DFT results

Crystal  Symmetry  Case  Functional  Remark  Result
AlB2-type ZrB2  -  -2.4% uniaxial strain along [1-100]  SevenNet-l3i5 (machine-learned potential)  -  energy relative to the unstrained cell 7.354 meV/atom; uniaxial stress, positive in tension -9.537 GPa
Rh2ZnAl  Fm-3m  +2% uniaxial strain along [001], other dimensions held  MACE-MPA-0 (machine-learned potential)  -  energy relative to the unstrained cell 4.506 meV/atom; uniaxial stress, positive in tension 5.099 GPa
ZrTiTe4  P2/m  -1.2% biaxial strain in the (100) plane  rVV10  -  energy relative to the unstrained cell 2.352 meV/atom; mean in-plane stress, positive in tension -1.003 GPa
GeSiO4  I41md  +2% uniaxial strain along [110], other dimensions held  PET-OMat-S+D3(BJ) (machine-learned potential)  -  energy relative to the unstrained cell 3.300 meV/atom; uniaxial stress, positive in tension 6.103 GPa
trigonal Se  P3121  -3% biaxial strain in the (0001) plane, other dimensions held  r2SCAN+D3(BJ)  -  energy relative to the unstrained cell 5.425 meV/atom; mean in-plane stress, positive in tension -1.081 GPa
rhombohedral WS2  -  +3.6% shear strain between [11-20] and [1-100]  PET-OMat-S+D3(BJ) (machine-learned potential)  -  energy relative to the unstrained cell 6.802 meV/atom; shear stress 3.412 GPa
SnGe4  Imma  -1.2% biaxial strain in the (100) plane  GFN1-xTB (tight binding)  -  energy relative to the unstrained cell 2.152 meV/atom; mean in-plane stress, positive in tension -1.062 GPa
CdZn3Te4  P-4m2  +1.6% biaxial strain in the (001) plane, other dimensions held  SevenNet-0 (machine-learned potential)  -  energy relative to the unstrained cell 4.161 meV/atom; mean in-plane stress, positive in tension 1.274 GPa
InAl3P3Sb  Pmm2  +1.5% biaxial strain in the (001) plane  r2SCAN+rVV10  -  energy relative to the unstrained cell 3.575 meV/atom; mean in-plane stress, positive in tension 1.606 GPa
InAlBP3  Cm  +2.4% uniaxial strain along [010]  DFT (PBEsol)  -  energy relative to the unstrained cell 4.241 meV/atom; uniaxial stress, positive in tension 3.044 GPa
β-Al2TiO5  Cmcm  +2% uniaxial strain along [001], other dimensions held  DFT (PBEsol)  -  energy relative to the unstrained cell 3.631 meV/atom; uniaxial stress, positive in tension 5.518 GPa
BeZn3Te4  P-43m  -0.75% biaxial strain in the (111) plane  PBEsol+D3(BJ)  -  energy relative to the unstrained cell 1.050 meV/atom; mean in-plane stress, positive in tension -0.903 GPa
TiSiO4  I-4  -1.5% biaxial strain in the (001) plane  rigid-ion Morse (force field)  -  energy relative to the unstrained cell 2.568 meV/atom; mean in-plane stress, positive in tension -1.376 GPa
Mg2GaPN4  Pmn21  -0.8% biaxial strain in the (001) plane  DFT (PBEsol)  -  energy relative to the unstrained cell 1.556 meV/atom; mean in-plane stress, positive in tension -2.866 GPa
SrMgAl4  P6/mmm  +2% uniaxial strain along [11-20]  DFT (r2SCAN)  doubtful: the k-mesh, or the interpolation on it, may be too coarse  energy relative to the unstrained cell 0.920 meV/atom; uniaxial stress, positive in tension 0.865 GPa
tetragonal ZrO2  -  +1% uniaxial strain along [100]  DFT (PBEsol)  -  energy relative to the unstrained cell 0.744 meV/atom; uniaxial stress, positive in tension 2.316 GPa
CaZnOS  P63mc  +1.5% uniaxial strain along [11-20], other dimensions held  SCAN+rVV10  -  energy relative to the unstrained cell 1.653 meV/atom; uniaxial stress, positive in tension 2.017 GPa
Sn2PbSi  I-42d  -2% uniaxial strain along [110]  hybrid DFT (HSE06)  -  energy relative to the unstrained cell 3.097 meV/atom; uniaxial stress, positive in tension -1.550 GPa
Hf3Ge3N8  R-3m  -1.5% biaxial strain in the (11-20) plane  DFT (PBEsol)  -  energy relative to the unstrained cell 6.153 meV/atom; mean in-plane stress, positive in tension -5.619 GPa
In2AlP2As  P3m1  -4.5% biaxial strain in the (0001) plane  GFN1-xTB (tight binding)  -  energy relative to the unstrained cell 39.77 meV/atom; mean in-plane stress, positive in tension -5.980 GPa
HfSiO4  I41/amd  +2% biaxial strain in the (001) plane  MACE-MPA-0+D3(BJ) (machine-learned potential)  -  energy relative to the unstrained cell 10.37 meV/atom; mean in-plane stress, positive in tension 7.184 GPa
hcp Ir  P63/mmc  +3.6% biaxial strain in the (11-20) plane, other dimensions held  MEAM (force field)  -  energy relative to the unstrained cell 90.70 meV/atom; mean in-plane stress, positive in tension 25.85 GPa
Ca2MgN2  C2/m  +0.5% biaxial strain in the (001) plane  AM05  -  energy relative to the unstrained cell 0.359 meV/atom; mean in-plane stress, positive in tension 0.746 GPa
In3GaSe2S2  R3m  +1.5% uniaxial strain along [11-20]  PET-OMat-S+D3(BJ) (machine-learned potential)  -  energy relative to the unstrained cell 1.067 meV/atom; uniaxial stress, positive in tension 0.899 GPa